A Si atom (bonded to 3 C and Cl) of intact adsorbed SiMe3Cl on bare α-Al2O3(1-102) (coverage 0.82 per nm²) was studied in r2SCAN+rVV10 (remark: at best metastable, as a reacted form is lower), where its shortest bond length Si-C equals 1.85 Å, its longest bond length Si-C equals 1.86 Å, its bond length Si-Cl equals 2.14 Å and its height above the adsorbate-free surface's top heavy atom equals 3.1 Å.